Calculated properties

m-HfO₂, Sr substitutional on Hf, net spin 0 μB at charge 0 and 1 μB at charge -1, in a metastable form at charge -1 by HSE06 (remark: one charge is never the lowest (negative U); from an extrapolated curve; such values missed their lab check) -> relaxation energy in charge state 0, from the equilibrium geometry of charge state -1 2.65 eV